| Crystal | Case | Functional | Remark | Energy of reaction for ligand uptake [eV] |
|---|---|---|---|---|
| NiCl2(10-14) with one added NiCl2 unit | reaction Ni* + DME(g) → Ni(DME)* (DME = 1,2-dimethoxyethane) at the added Ni atom (originally bonded to 4 Cl), 1.44 nm² cell | ωB97M-V//r2SCAN+rVV10 | not checked against measurements | -1.87 |
| (110) surface of MgF₂ | reaction Mg* + CH3CN(g) → Mg(CH3CN)* at a top Mg atom (originally bonded to 5 F), 1.58 nm² supercell | r2SCAN+rVV10 | not checked against measurements | -1.26 |
| FeF₃(011̄2) at its fivefold site | reaction FeCl* + F* + SiCl4(g) → FeCl2* + SiFCl3(g) at a top Fe atom (originally bonded to 5 F), 1.33 nm² supercell | ωB97M-V//r2SCAN+rVV10 | not checked against measurements; a state may be metastable | -0.35 |
| β-Si₃N₄(0001) facet functionalized with F at 6.0/nm² and NH at 6.0/nm² | reaction Si* + F* + CH3SH(g) → Si(SCH3)* + HF(g) at a top Si atom (originally bonded to 3 N and 1 F), 1.50 nm² supercell | r2SCAN+rVV10 | not checked against measurements | 0.97 |
| clean In₂O₃(111), bixbyite (D5_3) structure | reaction In* + CH3OH(g) → In(OCH3)* + H* (on O) at a top In atom (originally bonded to 5 O), 1.78 nm² supercell | RPBE//r2SCAN+rVV10 | not checked against measurements; a state may be metastable | -0.77 |
| α-Al₂O₃ (0001), clean surface | reaction Al(OCH3)2* + CH3OH(g) → Al(OCH3)3* + H* (on O) at a top Al atom (originally bonded to 3 O), 1.37 nm² supercell | r2SCAN+rVV10 | not checked against measurements | -3.39 |
| HfF₄(100) with one added HfF₄ unit | reaction HfI3* + F* + HI(g) → HfI4* + HF(g) at the added Hf atom (originally bonded to 6 F), 1.52 nm² supercell | rev-vdW-DF2//r2SCAN+rVV10 | not checked against measurements | 0.66 |
| (001) surface of SnF₄ | reaction Sn* + F* + SiBr4(g) → SnBr* + SiFBr3(g) at a top Sn atom (originally bonded to 6 F), 1.65 nm² supercell | r2SCAN+rVV10 | not checked against measurements | -1.03 |
| hexacoordinate site on the (011̄2) face of GaF₃ | reaction Ga(Me2amd)2* + F* + H(Me2amd)(g) → Ga(Me2amd)3* + HF(g) (Me2amd = N,N'-dimethylacetamidinate) at a top Ga atom (originally bonded to 6 F), 2.01 nm² supercell | r2SCAN+rVV10 | not checked against measurements; a state may be metastable | 1.05 |
| fluorinated anatase TiO₂(101) (10.3 F nm⁻²) | reaction TiH* + F* + SiH4(g) → TiH2* + SiH3F(g) at a top Ti atom (originally bonded to 4 O and 2 F), 1.16 nm² supercell | HSE06-D3(BJ)//r2SCAN+rVV10 | not checked against measurements; a state may be metastable | 0.42 |
| (110) face of alpha-PdCl₂ | reaction Pd(hfac)* + Cl* + Hhfac(g) → Pd(hfac)2* + HCl(g) at a top Pd atom (originally bonded to 4 Cl), 1.55 nm² supercell | rev-vdW-DF2//r2SCAN+rVV10 | not checked against measurements; a state may be metastable | 0.73 |
| (011̄2) surface of α-AlF₃ at its hexacoordinate site | reaction Al(N2H4)* + N2H4(g) → Al(N2H4)2* at a top Al atom (originally bonded to 6 F), 1.92 nm² supercell | HSE06-D3(BJ)//r2SCAN+rVV10 | not checked against measurements; a state may be metastable | -0.03 |
| (111) surface of SrF₂ | reaction Sr* + NH3(g) → Sr(NH3)* at a top Sr atom (originally bonded to 7 F), 1.29 nm² supercell | r2SCAN+rVV10 | not checked against measurements | -0.55 |
| (110) surface of ZnF₂ | reaction Zn(dmae)* + F* + Hdmae(g) → Zn(dmae)2* + HF(g) (dmae = 2-dimethylaminoethoxide) at a top Zn atom (originally bonded to 5 F), 1.65 nm² supercell | RPBE//r2SCAN+rVV10 | not checked against measurements; a state may be metastable | 0.87 |
| (110) surface of NiF₂ | reaction Ni(hfac)* + F* + Hhfac(g) → Ni(hfac)2* + HF(g) at a top Ni atom (originally bonded to 5 F), 1.20 nm² supercell | HSE06-D3(BJ)//r2SCAN+rVV10 | not checked against measurements; crowded by its periodic images | 0.74 |
| fluorine-terminated m-ZrO₂(1̄11) with a F surface density of 18.0 nm⁻² | reaction Zr(NMe2)* + F* + HNMe2(g) → Zr(NMe2)2* + HF(g) at a top Zr atom (originally bonded to 6 F; already out on the surface, 6.4 Å from its lattice site), on a reconstructed surface, cell area 1.33 nm² | ωB97M-V//r2SCAN+rVV10 | not checked against measurements; includes a rearrangement of the surface; the surface has many rebuilt forms, and lower ones may exist; the surface is metastable, as it has a lower form | 0.96 |
| (110) surface of CoF₂ | reaction Co(CH3)* + F* + Al(CH3)3(g) → Co(CH3)2* + AlF(CH3)2(g) at a top Co atom (originally bonded to 5 F), 1.25 nm² supercell | HSE06-D3(BJ)//r2SCAN+rVV10 | not checked against measurements | 0.60 |
| (101̄4) surface of MnCl₂ | reaction Mn(HCOO)* + Cl* + HCOOH(g) → Mn(HCOO)2* + HCl(g) at a top Mn atom (originally bonded to 5 Cl), 1.58 nm² supercell | r2SCAN+rVV10 | not checked against measurements | 0.11 |
| bare CoO(100) | reaction Co(Me2amd)* + H(Me2amd)(g) → Co(Me2amd)2* + H* (on O) (Me2amd = N,N'-dimethylacetamidinate) at a top Co atom (originally bonded to 5 O), 1.42 nm² cell | rev-vdW-DF2//r2SCAN+rVV10 | not checked against measurements; a state may be metastable; crowded by its periodic images; includes a rearrangement of the surface; its electronic state is in doubt | -1.97 |
| 3/4-ML F-covered GaN(0001) (ML = one F per top Ga) | reaction Ga* + F* + SiBr4(g) → GaBr* + SiFBr3(g) at a top Ga atom (originally bonded to 3 N and 3 F), 1.40 nm² supercell | HSE06-D3(BJ)//r2SCAN+rVV10 | not checked against measurements; the polar slab has an unscreened field | -1.35 |
| (101̄0) surface of LaCl₃ | reaction La* + Cl* + H2(g) → LaH* + HCl(g) at a top La atom (originally bonded to 8 Cl), 1.96 nm² supercell | ωB97M-V//r2SCAN+rVV10 | not checked against measurements | 2.32 |
| (101̄4) surface of MgCl₂ | reaction Mg(CNCH3)* + CNCH3(g) → Mg(CNCH3)2* at a top Mg atom (originally bonded to 5 Cl), 1.56 nm² supercell | r2SCAN+rVV10 | not checked against measurements; a state may be metastable | -0.53 |
| (110) surface of CuBr | reaction Cu* + pyridine(g) → Cu(py)* (py = pyridine) at a top Cu atom (originally bonded to 3 Br), 1.78 nm² supercell | HSE06-D3(BJ)//r2SCAN+rVV10 | not checked against measurements; the whole slab distorted, so it may not be the real surface | -1.15 |
| a-SiO₂ with free OH at 1.4 per nm² | reaction Si(dmae)* + Hdmae(g) → Si(dmae)2* + H* (on O) (dmae = 2-dimethylaminoethoxide) at a top Si atom (originally bonded to 4 O), 1.45 nm² supercell | RPBE//r2SCAN+rVV10 | not checked against measurements; a state may be metastable; another Si also takes a fifth neighbour, which the equation doesn't show; one patch of a glass that a learned potential made; the site is in a strained three-membered ring; the surface is metastable, as it has a lower form | 0.63 |
| (100) surface of LiF | reaction Li* + THF(g) → Li(THF)* at a top Li atom (originally bonded to 5 F), 1.18 nm² supercell | r2SCAN+rVV10 | not checked against measurements | -0.55 |
| 3/4-ML F-covered AlN(0001) (ML = one F per top Al) | reaction Al* + F* + Zn(C2H5)2(g) → Al(C2H5)* + ZnF(C2H5)(g) at a top Al atom (originally bonded to 3 N and 3 F), 1.33 nm² supercell | r2SCAN+rVV10 | not checked against measurements; the polar slab has an unscreened field | 0.45 |
| clean MgO(100) | reaction MgCl2* + CH3CN(g) → MgCl2(CH3CN)* at a top Mg atom (originally bonded to 5 O), 1.41 nm² supercell | HSE06-D3(BJ)//r2SCAN+rVV10 | not checked against measurements; a state may be metastable | -0.34 |
| beta-PbF₂ (111) | reaction Pb(NH3)* + NH3(g) → Pb(NH3)2* at a top Pb atom (originally bonded to 7 F), 1.35 nm² supercell | RPBE//r2SCAN+rVV10 | not checked against measurements; a state may be metastable | 0.09 |
| surface-fluorinated rutile-type SnO₂(110) with an areal F density of 9.3 nm⁻² | reaction Sn(OCH3)2* + F* + Si(CH3)3(OCH3)(g) → Sn(OCH3)3* + SiF(CH3)3(g) at a top Sn atom (originally bonded to 5 O and 1 F), 1.29 nm² supercell | r2SCAN+rVV10 | not checked against measurements; a state may be metastable; sensitive to the slab's thickness; the last uptake includes an O atom's return to its site | 0.77 |
| beta-ZrF₄ (1̄11) | reaction ZrI* + F* + SiI4(g) → ZrI2* + SiFI3(g) at a top Zr atom (originally bonded to 6 F), 1.80 nm² supercell | RPBE//r2SCAN+rVV10 | not checked against measurements | 0.65 |
| bare β-Ga2O3(010) | reaction GaCl3* + CO(g) → GaCl3(CO)* at a top Ga atom (originally bonded to 3 O), 1.37 nm² cell | RPBE//r2SCAN+rVV10 | not checked against measurements; a state may be metastable; the surface is metastable, as it has a lower form | 0.47 |
| (110) surface of CuCl | reaction Cu* + PEt3(g) → Cu(PEt3)* at a top Cu atom (originally bonded to 3 Cl), 1.60 nm² supercell | HSE06-D3(BJ)//r2SCAN+rVV10 | not checked against measurements; the whole slab distorted, so it may not be the real surface | -1.79 |